First-principles data

## Pt7Ge (#225)
r2SCAN meta-GGA results
average Bader volume of Pt: 15.7 Å³
average Bader volume of Ge: 12.0 Å³